Simulation summary

We ran PBE on In4BAs2Sb3 in R3m, #160 (remark: doubtful: it includes the strain energy of another functional's geometry) and found that its formation enthalpy is 0.1 eV/atom.
We ran WC on MnMoN2 in P-6m2, #187 (remark: not the ground state; doubtful: it includes the strain energy of another functional's geometry) and found that its formation enthalpy is -0.4 eV/atom.
When WC-type molybdenum phosphide is calculated with LDA, the formation enthalpy is -0.7 eV/atom.
We ran PBE+D4 on aluminum antimonide in P63/mmc, #194 and found that its formation enthalpy is 0.0 eV/atom. In the lab, AlSb (cubic, F-43m) shows a formation enthalpy of -50.2 kJ/mol (298 K).
We ran PBEsol on Pb4FeTaO8 in Cmmm, #65 and found that its formation enthalpy is -1.5 eV/atom.
When MgCuAsCl in I-4m2, #119 is calculated with PBE, the formation enthalpy is -0.5 eV/atom.
We ran PBEsol on SnZn3O4 in C2/m, #12 (remark: doubtful: it includes the strain energy of another functional's geometry) and found that its formation enthalpy is -1.2 eV/atom.
We ran RPBE on Sc3LaB in Pm-3m and found that its formation enthalpy is 0.0 eV/atom.
We ran PET-OMat-S (machine-learned potential) on Mg2Cd2TeSe3 in R3m, #160 and found that its formation enthalpy is -0.8 eV/atom.
We ran PBEsol on Pb2ZrHfSe6 in Cm and found that its formation enthalpy is -0.8 eV/atom.
When Hf3TiO8 in P-4m2 is calculated with r2SCAN (remark: doubtful: it includes the strain energy of another functional's geometry), the formation enthalpy is -3.7 eV/atom.
We ran PET-OMat-S (machine-learned potential) on spinel magnesium scandium sulfide (initial space group Fd-3m) and found that its formation enthalpy is -1.8 eV/atom.